Simulation summary

Within r2SCAN+U+rVV10, triclinic CsPbFe₂Cl₈ [P-1, triclinic] is found to have a formation enthalpy of -1.33 eV/atom.

orthorhombic YPd₄As₂ [Cmmm, orthorhombic] was studied in DFT (r2SCAN), where its formation enthalpy equals -0.70 eV/atom.

cubic NpIn₃ [Pm-3m, cubic] was studied in DFT (r2SCAN), where its formation enthalpy equals -0.39 eV/atom.

RbPtGe2 [Cmcm] was studied in DFT (r2SCAN), where its formation enthalpy equals -0.38 eV/atom.

tetragonal Sr₂Rh₃AuBi₄ [P-4m2, tetragonal] was studied in r2SCAN+rVV10, where its formation enthalpy equals -0.44 eV/atom.

Within DFT (r2SCAN), KCuPaS3 [Cmcm] is found to have a formation enthalpy of -1.54 eV/atom.

Within DFT (r2SCAN), tetragonal RuRh₅Pd₂ [I4/mmm, tetragonal] is found to have a formation enthalpy of 0.04 eV/atom.

tetragonal ScMn₂Pd₉ [P4/mmm, tetragonal] was studied in DFT (r2SCAN), where its formation enthalpy equals -0.53 eV/atom.

triclinic C₁₂H₁₉BO₃ [P-1, triclinic] was studied in r2SCAN+rVV10, where its formation enthalpy equals -0.35 eV/atom.

Within DFT (r2SCAN), tetragonal Cu₂AuSnSe₄ [I-42m, tetragonal] is found to have a formation enthalpy of -0.25 eV/atom.

Within DFT (r2SCAN), rhombohedral BaPt₄CuSn₂ [R-3m, rhombohedral] is found to have a formation enthalpy of -0.56 eV/atom.

BaIrIn5 [P4/mmm] was studied in DFT (r2SCAN), where its formation enthalpy equals -0.37 eV/atom.

Within DFT (r2SCAN), monoclinic MgZr₄(PO₄)₆ [Pc, monoclinic] is found to have a formation enthalpy of -2.97 eV/atom.

Within DFT (r2SCAN), orthorhombic La₂AuGa₃ [Pmm2, orthorhombic] is found to have a formation enthalpy of -0.81 eV/atom.

hexagonal PbCdOS [P6₃mc, hexagonal] was studied in DFT (r2SCAN), where its formation enthalpy equals -0.94 eV/atom.

Within DFT (r2SCAN), tetragonal Tl₂GaPaF₈ [I-4m2, tetragonal] is found to have a formation enthalpy of -2.96 eV/atom.